interstitial H in amorphous InGaZnO4 of low density (5.53 g/cm³), charge -1, with H bonded to In at 1.86 Å, In at 2.34 Å, and 2.83 Å from the nearest O by DFT-r2SCAN (remark: a learned potential made the glass; this method's wavenumbers just missed their lab check) -> highest H vibrational frequency in the harmonic approximation 1324 1/cm, Bader charge of H -0.48 e
H interstitial in amorphous In-Zn-O (In:Zn = 2:1), charge -1, with H bonded to In at 1.82 Å, In at 1.87 Å, and 2.56 Å from the nearest O by DFT-r2SCAN (remark: a learned potential made the glass; this method's wavenumbers just missed their lab check) -> highest H vibrational frequency in the harmonic approximation 1763 1/cm, Bader charge of H -0.44 e
H interstitial in amorphous In-Zn-O (In:Zn = 1:5), charge -1, with H bonded to Zn at 1.66 Å, Zn at 1.68 Å, and 2.56 Å from the nearest O by DFT-r2SCAN (remark: a learned potential made the glass; this method's wavenumbers just missed their lab check) -> highest H vibrational frequency in the harmonic approximation 1454 1/cm, Bader charge of H -0.42 e
interstitial H in amorphous Ga-Zn oxide (Ga:Zn = 1:1), charge -1, with H bonded to Zn at 1.66 Å, Ga at 1.76 Å, and 2.41 Å from the nearest O by DFT-r2SCAN (remark: a learned potential made the glass; this method's wavenumbers just missed their lab check) -> highest H vibrational frequency in the harmonic approximation 1500 1/cm, Bader charge of H -0.47 e
one H sitting in an O vacancy of amorphous In-Ga oxide having In:Ga = 1:5, charge +1, with H bonded to Ga at 1.59 Å, Ga at 1.96 Å, and 2.20 Å from the nearest O by DFT-r2SCAN (remark: a learned potential made the glass; this method's wavenumbers just missed their lab check) -> highest H vibrational frequency in the harmonic approximation 1866 1/cm, Bader charge of H -0.47 e
interstitial H in amorphous In-Ga-Zn oxide (In:Ga:Zn = 1:4:1), charge -1, with H bonded to Ga at 1.63 Å, In at 2.03 Å, and 2.65 Å from the nearest O by DFT-r2SCAN (remark: a learned potential made the glass; this method's wavenumbers just missed their lab check) -> highest H vibrational frequency in the harmonic approximation 1680 1/cm, Bader charge of H -0.46 e
H interstitial in amorphous In-Sn-Zn-O (In:Sn:Zn = 3:1:2), charge -1, with H bonded to Zn at 1.65 Å, Sn at 1.76 Å, and 2.37 Å from the nearest O by DFT-r2SCAN (remark: a learned potential made the glass; this method's wavenumbers just missed their lab check) -> highest H vibrational frequency in the harmonic approximation 1974 1/cm, Bader charge of H -0.41 e
H interstitial in amorphous In-Ga-Zn-O (In:Ga:Zn = 3:1:1), charge -1, with H bonded to Zn at 1.63 Å, In at 2.26 Å, and 2.58 Å from the nearest O by DFT-r2SCAN (remark: a learned potential made the glass; this method's wavenumbers just missed their lab check) -> highest H vibrational frequency in the harmonic approximation 1505 1/cm, Bader charge of H -0.47 e
H_O defect, a single H in place of O, in a-In2O3, charge -1, with H bonded to In at 1.75 Å, and 2.56 Å from the nearest O by DFT-r2SCAN (remark: a learned potential made the glass; this method's wavenumbers just missed their lab check) -> highest H vibrational frequency in the harmonic approximation 1655 1/cm, Bader charge of H -0.35 e
V_O containing one H in amorphous In_1Ga_2Zn_1O_x, charge +1, with H bonded to Ga at 1.65 Å, In at 1.84 Å, and 2.53 Å from the nearest O by DFT-r2SCAN (remark: a learned potential made the glass; this method's wavenumbers just missed their lab check) -> highest H vibrational frequency in the harmonic approximation 1857 1/cm, Bader charge of H -0.46 e
one H sitting in an O vacancy of amorphous In-Ga oxide having In:Ga = 2:1, charge +1, with H bonded to Ga at 1.55 Å, and 2.70 Å from the nearest O by DFT-r2SCAN (remark: a learned potential made the glass; this method's wavenumbers just missed their lab check) -> highest H vibrational frequency in the harmonic approximation 1916 1/cm, Bader charge of H -0.40 e
an O vacancy holding one H in amorphous In-Ga oxide (In:Ga = 3:1), charge +1, with H bonded to In at 2.00 Å, In at 2.04 Å, In at 2.17 Å, and 2.66 Å from the nearest O by DFT-r2SCAN (remark: a learned potential made the glass; this method's wavenumbers just missed their lab check) -> highest H vibrational frequency in the harmonic approximation 1114 1/cm, Bader charge of H -0.49 e
H interstitial in amorphous In-Ga-Zn-O (In:Ga:Zn = 2:3:1), charge -1, with H bonded to In at 1.78 Å, In at 1.96 Å, and 2.44 Å from the nearest O by DFT-r2SCAN (remark: a learned potential made the glass; this method's wavenumbers just missed their lab check) -> highest H vibrational frequency in the harmonic approximation 1663 1/cm, Bader charge of H -0.42 e
interstitial H in amorphous In-Ga-Zn oxide (In:Ga:Zn = 2:1:3), charge -1, with H bonded to Ga at 1.55 Å, Zn at 1.88 Å, and 2.42 Å from the nearest O by DFT-r2SCAN (remark: a learned potential made the glass; this method's wavenumbers just missed their lab check) -> highest H vibrational frequency in the harmonic approximation 2005 1/cm, Bader charge of H -0.39 e
H interstitial in amorphous In-Zn-O (In:Zn = 1:1), charge -1, with H bonded to In at 1.84 Å, Zn at 1.93 Å, and 2.42 Å from the nearest O by DFT-r2SCAN (remark: a learned potential made the glass; this method's wavenumbers just missed their lab check) -> highest H vibrational frequency in the harmonic approximation 1460 1/cm, Bader charge of H -0.44 e